Calculated properties

At the PBEsol on rescaled r2SCAN geometries level, a free-standing 0.82 nm diameter [10-10] nanowire of Ta2N [P-3m1] (21 atoms per repeat, as Ta14N7) shows a max. site magnetic moment of 0.14 Bohr magnetons, a lowest signed atom-resolved magnetic moment (positive along the largest moment) of -0.03 Bohr magnetons and a sum of local magnetic moments per 21-atom cell of 0.31 Bohr magnetons.

According to PBEsol on rescaled r2SCAN geometries, a free-standing [110] NW (diameter 1.09 nm) of Ru2Al3 [I4/mmm, tetragonal] (Al18Ru12 per period, 30 atoms in total) (remark: functionals differ widely on its moments; its moments gain little, and may vanish with more k-points) has a max. site magnetic moment of 0.00 Bohr magnetons.

At the PBEsol level, a free-standing (111) nanofilm (thickness 4 nm) of cobalt [Fm-3m, cubic] (20-atomic-layer-thick film) (remark: a lower magnetic state may have been missed) shows a max. site magnetic moment of 1.70 Bohr magnetons, a lowest signed atom-resolved magnetic moment (positive along the largest moment) of 1.60 Bohr magnetons and a sum of local magnetic moments per 20-atom cell of 32.26 Bohr magnetons.

At the PBEsol on rescaled r2SCAN geometries level, a free-standing (112) nanofilm (thickness 1.13 nm) of niobium arsenide [I4_1md, tetragonal] (10-atomic-layer slab, asymmetric termination, ordered O adsorption on the Nb-terminated top side at a coverage of 3.2 × 10¹⁴ atoms/cm²) (remark: functionals differ widely on its moments) shows a max. site magnetic moment of 0.00 Bohr magnetons.

According to r2SCAN, decohesion at a (111) layer of nickel atoms substituting for rhodium in rhodium metal [Fm-3m, cubic] (Γ_Ni = 4.0 nm⁻² (1 per 4 primitive 2D cells), cell charge q = 0, cleaved between atomic planes spaced by 2.19 Å) (remark: r2SCAN probably overstates the clean faces' magnetism) has a maximum local magnetic moment at large rigid separation of 1.14 Bohr magnetons.

At the r2SCAN level, brittle cleavage parallel to the (100) crystallographic plane of trinickel silicide [Pm-3m, cubic] (L12, cleavage-plane spacing 1.73 Å, Ni+Si-terminated on one side and Ni-terminated on the other) (remark: r2SCAN probably overstates the clean faces' magnetism) shows a largest magnetic moment on any atom after rigid separation by 0.6 Å of 0.16 Bohr magnetons, a largest magnetic moment on any atom after rigid separation by 0.8 Å of 0.20 Bohr magnetons, a largest magnetic moment on any atom after rigid separation by 1.05 Å of 0.25 Bohr magnetons, a largest magnetic moment on any atom after rigid separation by 1.4 Å of 0.40 Bohr magnetons, a largest magnetic moment on any atom after rigid separation by 1.9 Å of 0.49 Bohr magnetons and a largest magnetic moment on any atom after rigid separation by 2.6 Å of 0.49 Bohr magnetons.

At the PBEsol on rescaled r2SCAN geometries level, a free-standing [100] NW (diameter 1.01 nm) of titanium aluminide [P4/mmm, tetragonal] (hkl referred to the four-atom cell, 20 atoms/period (Al10Ti10)) shows a max. site magnetic moment of 0.96 Bohr magnetons, a lowest signed atom-resolved magnetic moment (positive along the largest moment) of -0.72 Bohr magnetons and a sum of local magnetic moments per 20-atom cell of 2.77 Bohr magnetons.

According to r2SCAN, a free-standing (112) nanofilm (thickness 2.97 nm) of titanium trialuminide [I4/mmm, tetragonal] (D0₂₂ structure, 13 atomic layers) (remark: magnetic here, unlike the bulk, perhaps spuriously; functionals differ widely on its moments) has a max. site magnetic moment of 0.54 Bohr magnetons, a lowest signed atom-resolved magnetic moment (positive along the largest moment) of -0.03 Bohr magnetons and a sum of local magnetic moments per 52-atom cell of 1.00 Bohr magnetons.

At the r2SCAN level, a free-standing 0.95 nm diameter [110] nanowire of Al2Sc [Fd-3m] (21 atoms per repeat, as Al14Sc7) (remark: magnetic here, unlike the bulk, perhaps spuriously; another spin state competes) shows a max. site magnetic moment of 0.50 Bohr magnetons, a lowest signed atom-resolved magnetic moment (positive along the largest moment) of -0.01 Bohr magnetons and a sum of local magnetic moments per 21-atom cell of 3.04 Bohr magnetons.

According to r2SCAN, cleavage through a sheet of Re on Mo sites in the (100) plane of Mo [Im-3m] (2.52 Re per nm² or 1 per 4 primitive cells of the plane, neutral cell, cut between atomic planes 1.58 Å apart) (remark: r2SCAN probably overstates the clean faces' magnetism) has a largest magnetic moment on any atom after rigid separation by 2.2 Å of 0.71 Bohr magnetons and a maximum local magnetic moment at large rigid separation of 0.74 Bohr magnetons.

According to r2SCAN, brittle cleavage parallel to the (111) crystallographic plane of indium arsenide [F-43m, cubic] (cleavage between adjacent In and As planes spaced 2.65 Å apart) has a largest magnetic moment on any atom after rigid separation by 1.9 Å of 0.20 Bohr magnetons, a largest magnetic moment on any atom after rigid separation by 2.6 Å of 0.26 Bohr magnetons and a largest magnetic moment on any atom after rigid separation by 3.6 Å of 0.28 Bohr magnetons.

According to RPBE on rescaled PBEsol geometries, a free-standing (111) nanofilm (thickness 1.8 nm) of nickel [Fm-3m, cubic] (9-atomic-layer-thick film) has a max. site magnetic moment of 0.70 Bohr magnetons, a lowest signed atom-resolved magnetic moment (positive along the largest moment) of 0.66 Bohr magnetons and a sum of local magnetic moments per 9-atom cell of 6.12 Bohr magnetons.

According to r2SCAN, a free-standing (111) nanofilm (thickness 0.76 nm) of cobalt monosilicide [P2_13, cubic] (Cl-covered top face (3 atoms per nm², ordered), Co termination cut 0.71 Å above the next Si layer, opposite face unlike it, 12 atomic planes) (remark: magnetic here, unlike the bulk, perhaps spuriously; functionals differ widely on its moments) has a max. site magnetic moment of 1.17 Bohr magnetons, a lowest signed atom-resolved magnetic moment (positive along the largest moment) of -0.04 Bohr magnetons and a sum of local magnetic moments per 25-atom cell of 9.54 Bohr magnetons.

According to PBEsol on rescaled r2SCAN geometries, a free-standing [010] NW (diameter 1.05 nm) of iridium monosilicide [Pnma, orthorhombic] (Ir10Si10 per period, 20 atoms in total) (remark: functionals differ widely on its moments; its moments gain little, and may vanish with more k-points) has a max. site magnetic moment of 0.00 Bohr magnetons.

At the r2SCAN level, decohesion at a (001) layer of indium atoms substituting for silicon in molybdenum disilicide [I4/mmm, tetragonal] (C11b-type structure, In coverage 2.44 nm⁻² (1 per 4 in-plane primitive cells), neutral supercell, cut across a 1.33 Å interplanar gap, both faces Si-terminated) shows a maximum local magnetic moment at large rigid separation of 0.08 Bohr magnetons.

At the RPBE on rescaled r2SCAN geometries level, a free-standing [110] NW (diameter 1.84 nm) of titanium nitride [Fm-3m, cubic] (Ti42N42 per period, 84 atoms in total) shows a max. site magnetic moment of 0.44 Bohr magnetons, a lowest signed atom-resolved magnetic moment (positive along the largest moment) of -0.43 Bohr magnetons and a sum of local magnetic moments per 84-atom cell of 0.37 Bohr magnetons.